Simulation summary

Pd3 Sn1 (#59), biaxially strained by +1.6% in the (100) plane by revPBE -> DOS within ~0.2 eV of E_F 0.386 states/eV per atom
W2Mo2S3Se5 (P3m1), +1.5% biaxial strain in the (0001) plane by PBE+D3(BJ) -> m_h* (harmonic average over directions) 0.904 m_0, strain-induced change in total energy 6.237 meV/atom, average in-plane normal stress (+ tensile, − compressive) 3.606 GPa
Ga1 In1 Sb2 (#156), under uniaxial strain of -3.6% in the [11-20] direction, other dimensions fixed by PBEsol -> strain-induced change in total energy 11.82 meV/atom, σ_uniaxial (tensile > 0) -3.218 GPa
Ge3 Ti1 (#223) by PET-OMat-S (machine-learned potential) -> G_H 14.08 GPa, VRH Young's modulus 40.12 GPa, C11 156.4 GPa, C12 55.86 GPa, C44 3.68 GPa, Voigt-Reuss-Hill Poisson ratio ν_VRH 0.425